First-principles data

compound & symmetry & case & method & remark & calculated band gap [eV] & lab value \\
\hline
In2AlN3 & P-3m1 & at 2 GPa & HSE06@PBE & - & 1.96 & - \\
Co3BN3 & P4/mmm & - & r²SCAN & not the ground state & 0.00 & - \\
HfO$_{6}$PbSnSr & P4/mmm & - & HSE06@PBE & - & 3.77 & - \\
ZrO2 & Pca21 & -2% biaxial strain in the (001) plane & HSE06@PBE & - & 5.92 & unstrained ZrO2 (phase not stated): band gap 5.8 eV (indirect) \\